Computed values

With HSE06 on r2SCAN geometries, we obtain for an In atom (neighbours O at 2.08, 2.10, 2.13, 2.14 and 2.25 Å; nearest metal In at 3.24 Å; 2.37 Å from the defect) at an O vacancy (charge +1; the missing O was bonded to 1 In, 2 Ga and 1 Zn; nearest metals Ga at 2.0 Å, In at 2.4 Å, Ga at 2.5 Å, Ga at 2.8 Å and Zn at 2.9 Å) in amorphous InGaZnO4 (remark: not checked against measurements; a learned potential made the glass; it may ionize in a larger cell; this method's Ga and In couplings were 30 to 70% too small in two measured radicals; the isotropic part lacks core polarization; this form is never the stable one in HSE06) an isotropic hyperfine interaction with the indium-115 nucleus of 114 MHz, an A$_{min}$(¹¹⁵In) (hyperfine principal value of smallest magnitude) of 104 MHz, a ¹¹⁵In hyperfine interaction along the principal axis of second-strongest coupling of 105 MHz and an A$_{max}$(¹¹⁵In) (hyperfine principal value of largest magnitude) of 133 MHz.